WS2 (tungsten disulfide), 2D sheet, +2% biaxial strain in its plane by PBE+SOC => calculated Eg 1.30 eV
hexagonal Li3Sb (space group P63/mmc), at 4.5 GPa by GW (G0W0@PBE) => calculated Eg 0.87 eV; vs observed: Li3Sb (hexagonal, P63/mmc): band gap = 1.0 eV (n-type)
ordered Cs0.5K0.5H (space group R-3m, No. 166), on the lattice of CsRbH2 by PBE+SOC => calculated Eg 2.59 eV
B2GaN2P (space group P3m1, No. 156), at 10 GPa by GW (G0W0@PBE) => calculated Eg 1.36 eV